## copper(II) chromate (CuCrO₄) (Cmcm)
DFT-r2SCAN results
largest atomic moment: 0.68 μB
magnetisation: 0.00 T
lead of parallel spins over the best other order: -6 meV per magnetic atom

## CsFeMoO5 (Pnma)
DFT-r2SCAN results
largest atomic moment: 3.48 μB
magnetisation: 0.00 T
lead of parallel spins over the best other order: -347 meV per magnetic atom

## Co₂GaGe (P6̄m2)
DFT-r2SCAN results
largest atomic moment: 1.14 μB
magnetisation: 0.00 T
size of the spin polarisation at Fermi level: 0.00 %
lead of parallel spins over the best other order: -63 meV per magnetic atom

## ZrCoNi₂P (I4̄m2)
r²SCAN+rVV10 results
largest atomic moment: 1.91 μB
magnetisation: 0.34 T
size of the spin polarisation at Fermi level: 23 %
lead of parallel spins over the best other order: 7 meV per magnetic atom

## Zr₅Os₂B₈ (Immm)
DFT-r2SCAN results
remark: the magnetic order is undecided
largest atomic moment: 0.55 μB
magnetisation: 0.00 T
size of the spin polarisation at Fermi level: 0.00 %
lead of parallel spins over the best other order: -2 meV per magnetic atom

## BaCoN (Pnma)
DFT-r2SCAN results
largest atomic moment: 1.54 μB
magnetisation: 0.00 T

## copper molybdate (CuMoO₄) (C2/c)
r²SCAN+U results
largest atomic moment: 0.73 μB
magnetisation: 0.00 T
lead of parallel spins over the best other order: -8 meV per magnetic atom

## Co4Si3 (Im-3m)
DFT-r2SCAN results
remark: the magnetic order is undecided
largest atomic moment: 0.36 μB
magnetisation: 0.00 T
size of the spin polarisation at Fermi level: 0.00 %
lead of parallel spins over the best other order: -1 meV per magnetic atom

## MnSO₄·H₂O (C2/c)
r²SCAN+U results
largest atomic moment: 4.25 μB
magnetisation: 0.00 T
lead of parallel spins over the best other order: -6 meV per magnetic atom

## NiSnSb₂S₆ (P3̄1m)
r²SCAN+rVV10 results
largest atomic moment: 1.28 μB
magnetisation: 0.00 T
size of the spin polarisation at Fermi level: 0.00 %
lead of parallel spins over the best other order: -73 meV per magnetic atom

## ZrNb₃Mn₈ (Cm)
DFT-r2SCAN results
largest atomic moment: 3.09 μB
magnetisation: 0.00 T
size of the spin polarisation at Fermi level: 0.00 %

## YNiO(BO3) (Pnma)
r²SCAN+U results
largest atomic moment: 1.69 μB
magnetisation: 0.00 T
lead of parallel spins over the best other order: -4 meV per magnetic atom